First-principles data

O⁻ production by DEA to gas-phase CF3CO with CF3C as the neutral fragment (parent molecule: trifluoroacetyl radical) was studied in r2SCAN-D4//ωB97X-D3(BJ) (remark: not checked against measurements), where its thermochemical threshold energy at 0 K equals 6.71 eV.

Within B2GP-PLYP-D3(BJ)//ωB97X-D3(BJ), the gas-phase dissociative ionization e⁻ + Hf(MeCp)(NMe2) → Hf(NMe2)⁺ + MeCp + 2 e⁻ (remark: not checked against measurements; a ground state's spin is unsure) is found to have a thermochemical threshold energy at 0 K of 10.02 eV.

Within ωB97M-V//ωB97X-D3(BJ), the gas-phase dissociative electron attachment e⁻ + Ge(OH)(dmamp) → Ge(OH)⁻ + dmamp (dmamp: 1-dimethylamino-2-methyl-2-propoxo) (remark: not checked against measurements) is found to have a thermochemical threshold energy at 0 K of 3.96 eV.

Within CCSD(T)//ωB97X-D3(BJ), the gas-phase ion-pair formation e⁻ + Te(tBu)F → Te(tBu)⁺ + F⁻ + e⁻ (remark: not checked against measurements) is found to have a thermochemical threshold energy at 0 K of 8.27 eV.

gas-phase OH⁺ formation via e⁻ + SO2(OH) → SO2 + OH⁺ + 2e⁻ was studied in r2SCAN-D4//ωB97X-D3(BJ) (remark: not checked against measurements), where its thermochemical threshold energy at 0 K equals 14.41 eV.

Within PBE0-D3(BJ)//ωB97X-D3(BJ), OH⁻ formation from Be(OH)2 by gas-phase DEA with loss of neutral Be(OH) (remark: not checked against measurements) is found to have a thermochemical threshold energy at 0 K of 4.09 eV.

the formation of the NbH⁺/O⁻ ion pair in electron collisions with free Nb(O)H molecules was studied in r2SCAN-D4//ωB97X-D3(BJ) (remark: not checked against measurements), where its thermochemical threshold energy at 0 K equals 13.37 eV.

the gas-phase dissociative electron attachment e⁻ + GeH2FCl → GeH2Cl⁻ + F was studied in r2SCAN-D4//ωB97X-D3(BJ) (remark: not checked against measurements), where its thermochemical threshold energy at 0 K equals 3.06 eV.

Within r2SCAN-D4//ωB97X-D3(BJ), the gas-phase dissociative ionization e⁻ + SnMeI2 → SnMeI⁺ + I + 2 e⁻ (remark: not checked against measurements) is found to have a thermochemical threshold energy at 0 K of 9.70 eV.

the gas-phase dissociative ionization e⁻ + Bi(vinyl)3 → Bi(vinyl)2⁺ + C2H3 + 2 e⁻ was studied in PBE0-D3(BJ)//ωB97X-D3(BJ) (remark: not checked against measurements), where its thermochemical threshold energy at 0 K equals 9.30 eV.

Within ωB97M-V//ωB97X-D3(BJ), the gas-phase dissociative ionization e⁻ + Si(NMe2) → Si⁺ + NMe2 + 2 e⁻ (remark: not checked against measurements) is found to have a thermochemical threshold energy at 0 K of 11.83 eV.

Within PBE0-D3(BJ)//ωB97X-D3(BJ), the gas-phase dissociative electron attachment e⁻ + SeH(OtBu) → SeH + OtBu⁻ (remark: not checked against measurements) is found to have a thermochemical threshold energy at 0 K of 0.45 eV.

Within ωB97M-V//ωB97X-D3(BJ), the gas-phase ion-pair formation e⁻ + InMe2(vinyl) → InMe(vinyl)⁺ + CH3⁻ + e⁻ (remark: not checked against measurements) is found to have a thermochemical threshold energy at 0 K of 8.59 eV.

Within PBE0-D3(BJ)//ωB97X-D3(BJ), Ga–Cl bond cleavage on electron attachment to gas-phase GaCl giving Cl⁻ and neutral Ga (remark: not checked against measurements) is found to have a thermochemical threshold energy at 0 K of 1.21 eV.

Within PBE0-D3(BJ)//ωB97X-D3(BJ), the electron-attachment-induced fragmentation of vapor-phase SnH3(OH) into SnH2(OH)⁻ and neutral H (remark: not checked against measurements) is found to have a thermochemical threshold energy at 0 K of 1.02 eV.

Within r2SCAN-D4//ωB97X-D3(BJ), the gas-phase dissociative ionization e⁻ + HfF(NMe2) → HfF⁺ + NMe2 + 2 e⁻ (remark: not checked against measurements) is found to have a thermochemical threshold energy at 0 K of 10.69 eV.

Within r2SCAN-D4//ωB97X-D3(BJ), electron-attachment-induced N2 loss from gas-phase Ni(CO)3(N2) giving Ni(CO)3⁻ (remark: not checked against measurements) is found to have a thermochemical threshold energy at 0 K of -0.99 eV.

gas-phase S⁺ formation via e⁻ + TaS → Ta + S⁺ + 2e⁻ was studied in r2SCAN-D4//ωB97X-D3(BJ) (remark: not checked against measurements; includes a large, rough spin-orbit shift; a ground state's spin is unsure; an atom's spin-orbit lowering may be too small), where its thermochemical threshold energy at 0 K equals 15.93 eV.

Within PBE0-D3(BJ)//ωB97X-D3(BJ), the gas-phase dissociative ionization e⁻ + SiMe3I → SiMe2I⁺ + CH3 + 2 e⁻ (remark: not checked against measurements) is found to have a thermochemical threshold energy at 0 K of 10.40 eV.

dissociative electron ionisation of an isolated CBrI2 molecule giving neutral CI2, Br⁺ and 2 outgoing electrons was studied in CCSD(T)//ωB97X-D3(BJ) (remark: not checked against measurements), where its thermochemical threshold energy at 0 K equals 14.03 eV.

Within CCSD(T)//ωB97X-D3(BJ), the gas-phase DI process e⁻ + SiH2(CO) → 2e⁻ + SiH2⁺ + CO (remark: not checked against measurements) is found to have a thermochemical threshold energy at 0 K of 10.03 eV.

the gas-phase dissociative ionization e⁻ + AlBr3(NHMe2) → AlBr2(NHMe2)⁺ + Br + 2 e⁻ was studied in PBE0-D3(BJ)//ωB97X-D3(BJ) (remark: not checked against measurements), where its thermochemical threshold energy at 0 K equals 10.41 eV.

Within PBE0-D3(BJ)//ωB97X-D3(BJ), I-atom loss on electron ionization of gaseous ZrI4 (products: ZrI3⁺ + I + 2 e⁻) (remark: not checked against measurements; includes a large, rough spin-orbit shift) is found to have a thermochemical threshold energy at 0 K of 10.77 eV.

Within ωB97M-V//ωB97X-D3(BJ), the gas-phase dissociative electron attachment e⁻ + InH2(tBu) → InH(tBu)⁻ + H (remark: not checked against measurements) is found to have a thermochemical threshold energy at 0 K of 1.58 eV.